1. MgTi2O4 [#141]: GFN1-xTB (tight binding) electronic DOS in a window of about ±0.4 eV centered on the Fermi energy 1.101 states/eV per atom
2. Ca2Au9Sn [#12]: optB88-vdW electronic DOS in a window of about ±0.4 eV centered on the Fermi energy 0.368 states/eV per atom
3. CaMgGa2 [#123]: PBEsol electronic DOS in a window of about ±0.4 eV centered on the Fermi energy 0.333 states/eV per atom
4. Hf2Zr2VSe10 [#12]: r2SCAN+D3(BJ) electronic DOS in a window of about ±0.4 eV centered on the Fermi energy 0.264 states/eV per atom, spin polarization around the Fermi energy 52.35 %, highest spin magnetic moment among all atomic sites 1.474 μ_B
5. Ag4Al3 [#146], neutral Al vacancy, 28-atom supercell: r2SCAN+SOC electronic DOS in a window of about ±0.4 eV centered on the Fermi energy 0.266 states/eV per atom
6. ordered Hf0.25Zr0.5Ti0.25Si2 [#38]: WC electronic DOS in a window of about ±0.4 eV centered on the Fermi energy 0.308 states/eV per atom
7. RhPd2Cu9 [P4/mmm], neutral Cu vacancy (site 3 of 4), 48-atom cell: r2SCAN+SOC electronic DOS in a window of about ±0.4 eV centered on the Fermi energy 0.555 states/eV per atom
8. Ta2Nb4Si5 [C2/c], neutral Si vacancy (next to 5 Nb, 3 Si and 2 Ta), 44-atom cell: PBEsol electronic DOS in a window of about ±0.4 eV centered on the Fermi energy 0.501 states/eV per atom